Computed values

DFT-r2SCAN run on Pb₂TmSbO₆ (10-1) (#15) finished: surface energy σ = 0.86 J/m²
DFT-r2SCAN run on AgW₂₃N₄₈ (#5) finished: formation energy from the elements = -0.14 eV/atom
DFT-r2SCAN run on Sc₅Ge₄ (101) (#62) finished: surface energy σ = 1.27 J/m²
the study of adsorption in BEEF-vdW (on RPBE's structures) run on Ti5Si4 (Pnma), (010) surface finished: BEEF-vdW ensemble uncertainty in the H adsorption energy = 0.08 eV, Bayesian error estimate for the OH adsorption energy (BEEF-vdW) = 0.31 eV, standard deviation of E_ads(H) − E_ads(OH) over the BEEF-vdW ensemble = 0.25 eV
DFT-HSE06 run on In₄Sb₃As (#121) finished: computed Eg (direct) = 0.30 eV
DFT-HSE06 run on Li₄WO₅ (#2) finished: volume per atom = 8.9 Å3/atom
DFT-r2SCAN run on OsIr₇Be₄Ga₄ (#107), non-spin-polarized finished: formation energy from the elements = -0.45 eV/atom
an optimally tuned hybrid (PBE-based) run on rooseveltite (bismuth arsenate) finished: optimally tuned short-range exact-exchange fraction = 25.7 %, ⟨r²⟩ − ⟨r⟩² of the Wannier function used for tuning = 0.91 Å²
evGW0 from r2SCAN run on β-lithium beryllium silicate finished: minimum vertical QP gap in eigenvalue-only self-consistent GW with fixed W (evGW0) = 10.45 eV
DFT-r2SCAN run on Li₂Sr₂HfSe₅ (10-1) (#12) finished: surface energy σ = 0.32 J/m²
DFT-r2SCAN run on HfCoGa (11-21) (#189) finished: meta-GGA (r2SCAN) adsorption energy for *O = -2.393 eV
DFT-r2SCAN run on Mg3InN (Pm-3m) finished: theoretical density = 4.05 g/cm3, decomposition energy (negative if stable) = 100 meV atom⁻¹, cohesive energy (E_coh) = 2.90 eV/atom, DOS at the Fermi level = 0.26 per eV per atom
DFT-r2SCAN run on YPdIn (#189), non-spin-polarized finished: volume per atom = 21.8 Å3/atom
r2SCAN+rVV10 run on Ta₅Te₂ (#139), non-spin-polarized finished: volume per atom = 21.2 Å3/atom
DFT-PBEsol run on Mn₂SiS₄ (#62) finished: theoretical density = 3.45 g/cm3, decomposition energy (negative if stable) = 94 meV atom⁻¹ [measured: Mn2SiS4 (phase not stated): density = 3.11 g/cm³ (orthorhombic)]
r2SCAN+rVV10 run on Ca3MoO6 (P21/c), (001) surface (remark: from the mean of two faces 0.9 eV apart; about 0.9 eV less on a face of like energy) finished: ionization potential (semilocal DFT) = 5.77 eV, electron affinity (semilocal DFT) = 2.99 eV
DFT-r2SCAN run on Tl₆Si₂O₇ (#147) finished: high-frequency dielectric constant ε∞ (r2SCAN) = 4.69
DFT-r2SCAN run on RhAl₂ (#227) finished: magnetic moment per atom = 0.00 Bohr magnetons per atom
r2SCAN+rVV10 run on Ta₇NbW₄ (100) (#71) finished: surface energy σ = 3.16 J/m²
HISS run on chalcopyrite copper aluminum disulfide (#122) finished: HISS-predicted energy gap = 3.63 eV, offset of the lowest direct gap above the band gap calculated with HISS = 0.00 eV [measured: band gap = 3.49 eV (chalcopyrite, direct)]
r2SCAN (on a learned potential's structures, which DFT didn't relax again where its forces were small, with any size correction from that potential's own relaxations) run on Sr₅Ga₆O₁₄ (#14), ion: Cu, by: interstitial, directions: 1 (remark: here with no correction for the supercell's size) finished: interstitial Cu migration barrier along the lowest-energy path = 0.812 eV
DFT-r2SCAN run on Li4PdSn (P3m1), (01-11) surface finished: surface energy σ = 0.68 J/m²
DFT-r2SCAN run on Sc₄TlAl (11-20) (#187) finished: vacuum work function = 3.77 eV
DFT (LDA) run on SrPd5 (P6/mmm), (11-21) surface finished: vacuum work function = 4.63 eV